Simulation summary

Formula; Space group; Case; Method; Remark; Result
vanadium nickel gallium carbide V4NiGaC2; P-6m2; -; r2SCAN meta-GGA; -; energy of formation -0.50 eV/atom
K2TeBr4I2; C2/m; -; DFT (PBEsol); -; theoretical smallest direct gap 2.083 eV
Hf3ZrP4; P3m1; -; r2SCAN meta-GGA; -; "lattice constant a 3.672 Å; lattice constant c 12.39 Å; density 8.613 g/cm³; mean distance to the nearest neighbour 2.589 Å"
Na2LiVH6; Fm-3m; -; DFT (PBEsol); -; bulk modulus 36 GPa
AgAl2S4; P-42m; +1.5% biaxial strain in the (001) plane, other dimensions held; N12; -; "density of states within about 0.2 eV of the Fermi level 0.689 states/eV per atom; energy relative to the unstrained cell 2.841 meV/atom; mean in-plane stress, positive in tension 1.593 GPa"
intermetallic CoPd2; C2/m; FM spin arrangement; r2SCAN meta-GGA; -; "density of states within about 0.2 eV of the Fermi level 0.769 states/eV per atom; spin polarisation near the Fermi level -68.68 %; largest spin moment on one atom 2.264 μB"
BaMg3Ge8O20; Pm; -; mBJ; -; "onset of strong absorption (10 per μm) 5.984 eV; reflectance at 589 nm 7.671 %; refractive index at 589 nm 1.766; extinction coefficient at 589 nm 0.000; refractive index at 193 nm 2.034; extinction coefficient at 193 nm 0.215"
SnSb4Se7; P-3m1; -; rev-vdW-DF2; -; lowest optical phonon at the zone centre (negative if imaginary) 19.68 cm⁻¹
Bi4STe5; Cm; -; GLLB-SC; -; mean electron mass 0.18 m_e
PbCd4SSe4; R3m; -; r2SCAN meta-GGA; -; energy of formation -0.66 eV/atom
sodium rhodium selenide NaRhSe2; R-3m; -; HSE06 hybrid DFT; -; theoretical band gap 1.63 eV
lead tin zinc selenide PbSnZnSe3; Imm2; -; SevenNet-0 (machine-learned potential); without LO-TO splitting; top optical phonon 148 cm-1
magnesium cadmium zinc telluride MgCd3Zn2Te6; P3m1; -; DFT (PBEsol); -; "elastic constant C13 28.29 GPa; elastic constant C33 78.91 GPa; elastic constant C44 12.17 GPa; Poisson's ratio (Hill average) 0.341; longitudinal speed of sound in a polycrystal 3.390 km/s; transverse speed of sound in a polycrystal 1.666 km/s"
platinum silicide Pt2Si3; P63/mmc; (10-10)-plane biaxial strain: +3%, cell clamped out of plane; MS1; -; "density of states within about 0.2 eV of the Fermi level 0.308 states/eV per atom; energy relative to the unstrained cell 35.04 meV/atom; mean in-plane stress, positive in tension 10.97 GPa"
Ge3S2Te4; P3m1; -; DFT-LDA; -; density of states within about 0.2 eV of the Fermi level 0.697 states/eV per atom
Mg2Hg2SSe3; P3m1; -; MS1; -; volume 27.2 Å³/atom